DFT results

## polar orthorhombic (Pca21) HfO2 with Y on 6.25% of the cation sites and V on 6.25% of the cation sites, stress-free, one quasi-random Hf28Y2V2O64 cell, single domain, axis 1 the long one and 3 along the polarization as counted from fluorite
HSE06 results
remark: not checked against measurements
stiffness coefficient C11: 235 GPa
stiffness coefficient C22: 363 GPa
stiffness coefficient C33: 378 GPa
stiffness coefficient C23: 118 GPa
stiffness coefficient C13: 63 GPa
stiffness coefficient C12: 86 GPa

## wurtzite ZnO with 25% Ca on the cation sublattice, (0001) thin film under +3% biaxial strain, one quasirandom Zn36Ca12O48 supercell, monodomain state
LDA results
remark: not checked against measurements
stiffness coefficient C11: 179 GPa
stiffness coefficient C12: 113 GPa
stiffness coefficient C13: 99 GPa
stiffness coefficient C33: 124 GPa
stiffness coefficient C44: 44 GPa

## polar orthorhombic (Pca21) Hf0.5Zr0.5O2 with Al on 6.25% of the cation sites and H on 3.12% of the anion sites, stress-free, one quasi-random Hf15Zr15Al2O62H2 cell, single domain, axis 1 the long one and 3 along the polarization as counted from fluorite
HSE06 results
remark: not checked against measurements
stiffness coefficient C11: 326 GPa
stiffness coefficient C22: 396 GPa
stiffness coefficient C33: 396 GPa
stiffness coefficient C23: 132 GPa
stiffness coefficient C13: 96 GPa
stiffness coefficient C12: 126 GPa

## polar Pca2₁ phase of HfO2 with 9.38 cat.% Sc and 9.38 cat.% V, zero stress, single Hf26Sc3V3O64 SQS, single domain, axis 1 ∥ long axis, axis 3 ∥ P (fluorite reference)
r2SCAN+rVV10 results
remark: not checked against measurements
stiffness coefficient C11: 265 GPa
stiffness coefficient C22: 354 GPa
stiffness coefficient C33: 341 GPa
stiffness coefficient C23: 108 GPa
stiffness coefficient C13: 46 GPa
stiffness coefficient C12: 94 GPa

## polar Pca2₁ phase of Hf0.5Zr0.5O2 with 6.25 cat.% Sc and 6.25 cat.% P, zero stress, single Hf14Zr14Sc2P2O64 SQS, single domain, axis 1 ∥ long axis, axis 3 ∥ P (fluorite reference)
HSE06 results
remark: not checked against measurements; linear only in small strains
stiffness coefficient C11: 313 GPa
stiffness coefficient C22: 350 GPa
stiffness coefficient C33: 334 GPa
stiffness coefficient C23: 126 GPa
stiffness coefficient C13: 91 GPa
stiffness coefficient C12: 121 GPa

## polar Pca2₁ Hf0.75Zr0.25O2 containing Mg on 3.12% of cation sites together with compensating O-site vacancies on 1.56% of O sites, zero stress, single Hf23Zr8MgO63 SQS, single domain, axis 1 ∥ long axis, axis 3 ∥ P (fluorite reference)
LDA results
remark: not checked against measurements
stiffness coefficient C11: 403 GPa
stiffness coefficient C22: 399 GPa
stiffness coefficient C33: 393 GPa
stiffness coefficient C23: 136 GPa
stiffness coefficient C13: 131 GPa
stiffness coefficient C12: 163 GPa

## polar Pca2₁ phase of ZrO2 with 9.38 cat.% Ga and 9.38 cat.% V, zero stress, single Zr26Ga3V3O64 SQS, single domain, axis 1 ∥ long axis, axis 3 ∥ P (fluorite reference)
PBEsol results
remark: not checked against measurements
stiffness coefficient C11: 240 GPa
stiffness coefficient C22: 337 GPa
stiffness coefficient C33: 342 GPa
stiffness coefficient C23: 133 GPa
stiffness coefficient C13: 82 GPa
stiffness coefficient C12: 105 GPa

## polar Pca2₁ HfO2 containing Ba on 6.25% of cation sites together with compensating O-site vacancies on 3.12% of O sites, (111) film, 0% biaxial strain, Hf30Ba2O62 SQS cell, single domain, axis 1 = long axis, axis 3 ∥ P (fluorite reference)
r2SCAN+rVV10 results
remark: not checked against measurements
stiffness coefficient C11: 363 GPa
stiffness coefficient C22: 338 GPa
stiffness coefficient C33: 350 GPa
stiffness coefficient C23: 111 GPa
stiffness coefficient C13: 106 GPa
stiffness coefficient C12: 131 GPa

## wz-ZnO:Na,B with 16.7% Na and 16.7% B as percentages of all cation sites, stress-free, Zn32Na8B8O48 SQS supercell, one configuration, monodomain
LDA results
remark: not checked against measurements
stiffness coefficient C11: 147 GPa
stiffness coefficient C12: 82 GPa
stiffness coefficient C13: 69 GPa
stiffness coefficient C33: 144 GPa
stiffness coefficient C44: 31 GPa

## polar Pca2₁ Hf0.25Zr0.75O2 containing La on 12.5% of cation sites together with compensating O-site vacancies on 3.12% of O sites, zero stress, single Zr21Hf7La4O62 SQS, single domain, axis 1 ∥ long axis, axis 3 ∥ P (fluorite reference)
r2SCAN results
remark: not checked against measurements; the polar phase is strongly distorted
stiffness coefficient C11: 274 GPa
stiffness coefficient C22: 367 GPa
stiffness coefficient C33: 355 GPa
stiffness coefficient C23: 128 GPa
stiffness coefficient C13: 89 GPa
stiffness coefficient C12: 111 GPa

## polar orthorhombic (Pca21) ZrO2 with V on 3.12% of the cation sites and N on 1.56% of the anion sites, zero stress, single Zr31VO63N SQS, single domain, axis 1 ∥ long axis, axis 3 ∥ P (fluorite reference)
r2SCAN+rVV10 results
remark: not checked against measurements
stiffness coefficient C11: 343 GPa
stiffness coefficient C22: 375 GPa
stiffness coefficient C33: 370 GPa
stiffness coefficient C23: 122 GPa
stiffness coefficient C13: 100 GPa
stiffness coefficient C12: 130 GPa

## polar Pca2₁ phase of HfO2 with 3.12 cat.% Y and 3.12 cat.% V, zero stress, single Hf30YVO64 SQS, single domain, axis 1 ∥ long axis, axis 3 ∥ P (fluorite reference)
LDA results
remark: not checked against measurements
stiffness coefficient C11: 317 GPa
stiffness coefficient C22: 371 GPa
stiffness coefficient C33: 360 GPa
stiffness coefficient C23: 106 GPa
stiffness coefficient C13: 77 GPa
stiffness coefficient C12: 108 GPa

## wurtzite Zn0.67Mg0.33O with 16.7% Ca on the cation sublattice, stress-free, Zn24Mg16Ca8O48 SQS supercell, one configuration, monodomain
r2SCAN+rVV10 results
remark: not checked against measurements
stiffness coefficient C11: 181 GPa
stiffness coefficient C12: 115 GPa
stiffness coefficient C13: 103 GPa
stiffness coefficient C33: 133 GPa
stiffness coefficient C44: 42 GPa

## wurtzite GaN with 4.17% Cr on the cation sublattice, stress-free, Ga46Cr2N48 SQS supercell, one configuration, monodomain
r2SCAN results
remark: not checked against measurements; the gap is narrow, which makes responses unsure
stiffness coefficient C11: 331 GPa
stiffness coefficient C12: 156 GPa
stiffness coefficient C13: 99 GPa
stiffness coefficient C33: 382 GPa
stiffness coefficient C44: 91 GPa

## Sr-doped, O-deficient Pca2_1 HfO2 with Sr on 3.12% of cation sites and O vacancies on 1.56% (charge-compensating) plus 3.12% (uncompensated) of the O sites, zero stress, single Hf31SrO61 SQS, single domain, axis 1 ∥ long axis, axis 3 ∥ P (fluorite reference)
HSE06 results
remark: not checked against measurements
stiffness coefficient C11: 346 GPa
stiffness coefficient C22: 383 GPa
stiffness coefficient C33: 379 GPa
stiffness coefficient C23: 125 GPa
stiffness coefficient C13: 102 GPa
stiffness coefficient C12: 134 GPa

## polar Pca2₁ Hf0.5Zr0.5O2 containing Ho on 18.8% of cation sites together with compensating O-site vacancies on 4.69% of O sites, zero stress, single Hf13Zr13Ho6O61 SQS, single domain, axis 1 ∥ long axis, axis 3 ∥ P (fluorite reference)
r2SCAN+rVV10 results
remark: not checked against measurements; the polar phase is strongly distorted; a more distorted form of the stress-free polar phase is lower
stiffness coefficient C11: 311 GPa
stiffness coefficient C22: 388 GPa
stiffness coefficient C33: 369 GPa
stiffness coefficient C23: 132 GPa
stiffness coefficient C13: 96 GPa
stiffness coefficient C12: 133 GPa

## Mg-doped, O-deficient Pca2_1 HfO2 with Mg on 3.12% of cation sites and O vacancies on 1.56% (charge-compensating) plus 3.12% (uncompensated) of the O sites, zero stress, single Hf31MgO61 SQS, single domain, axis 1 ∥ long axis, axis 3 ∥ P (fluorite reference)
LDA results
remark: not checked against measurements
stiffness coefficient C11: 395 GPa
stiffness coefficient C22: 386 GPa
stiffness coefficient C33: 375 GPa
stiffness coefficient C23: 134 GPa
stiffness coefficient C13: 130 GPa
stiffness coefficient C12: 162 GPa

## polar orthorhombic (Pca21) HfO2 with Tm on 6.25% of the cation sites and compensating vacancies on 1.56% of the O sites, stress-free, one quasi-random Hf30Tm2O63 cell, single domain, axis 1 the long one and 3 along the polarization as counted from fluorite
PBEsol results
remark: not checked against measurements
stiffness coefficient C11: 374 GPa
stiffness coefficient C22: 382 GPa
stiffness coefficient C33: 379 GPa
stiffness coefficient C23: 129 GPa
stiffness coefficient C13: 118 GPa
stiffness coefficient C12: 150 GPa

## wurtzite GaN with Zn on 37.5% of the cation sites and Mo on 12.5% of the cation sites, stress-free, one quasi-random Ga24Zn18Mo6N48 cell, single domain
HSE06 results
remark: not checked against measurements; only r2SCAN+rVV10 found the lowest electronic state
stiffness coefficient C11: 261 GPa
stiffness coefficient C12: 110 GPa
stiffness coefficient C13: 81 GPa
stiffness coefficient C33: 238 GPa
stiffness coefficient C44: 66 GPa

## polar Pca2₁ phase of ZrO2 with 6.25 cat.% Mg and 12.5 cat.% Ta, zero stress, single Zr26Ta4Mg2O64 SQS, single domain, axis 1 ∥ long axis, axis 3 ∥ P (fluorite reference)
r2SCAN+rVV10 results
remark: not checked against measurements
stiffness coefficient C11: 341 GPa
stiffness coefficient C22: 374 GPa
stiffness coefficient C33: 367 GPa
stiffness coefficient C23: 119 GPa
stiffness coefficient C13: 94 GPa
stiffness coefficient C12: 130 GPa

## polar Pca2₁ phase of HfO2 with 3.12 cat.% Al and 3.12 cat.% P, zero stress, single Hf30AlPO64 SQS, single domain, axis 1 ∥ long axis, axis 3 ∥ P (fluorite reference)
PBEsol results
remark: not checked against measurements; a more distorted form of the stress-free polar phase is lower
stiffness coefficient C11: 323 GPa
stiffness coefficient C22: 355 GPa
stiffness coefficient C33: 364 GPa
stiffness coefficient C23: 127 GPa
stiffness coefficient C13: 105 GPa
stiffness coefficient C12: 124 GPa

## polar Pca2₁ Hf0.5Zr0.5O2 containing K on 6.25% of cation sites together with compensating O-site vacancies on 4.69% of O sites, zero stress, single Hf15Zr15K2O61 SQS, single domain, axis 1 ∥ long axis, axis 3 ∥ P (fluorite reference)
PBEsol results
remark: not checked against measurements; a more distorted form of the stress-free polar phase is lower
stiffness coefficient C11: 336 GPa
stiffness coefficient C22: 312 GPa
stiffness coefficient C33: 319 GPa
stiffness coefficient C23: 110 GPa
stiffness coefficient C13: 108 GPa
stiffness coefficient C12: 131 GPa

## Ti-substituted Pca2₁ Hf0.75Zr0.25O2, 3.12% of cation sites, zero stress, single Hf23Zr8TiO64 SQS, single domain, axis 1 ∥ long axis, axis 3 ∥ P (fluorite reference)
PBEsol results
remark: not checked against measurements
stiffness coefficient C11: 371 GPa
stiffness coefficient C22: 389 GPa
stiffness coefficient C33: 379 GPa
stiffness coefficient C23: 126 GPa
stiffness coefficient C13: 109 GPa
stiffness coefficient C12: 144 GPa

## S-substituted polar orthorhombic Hf0.5Zr0.5O2 (Pca2_1) with S on 1.56% of the anion sites, zero stress, single Hf16Zr16O63S SQS, single domain, axis 1 ∥ long axis, axis 3 ∥ P (fluorite reference)
PBEsol results
remark: not checked against measurements
stiffness coefficient C11: 372 GPa
stiffness coefficient C22: 373 GPa
stiffness coefficient C33: 359 GPa
stiffness coefficient C23: 126 GPa
stiffness coefficient C13: 112 GPa
stiffness coefficient C12: 151 GPa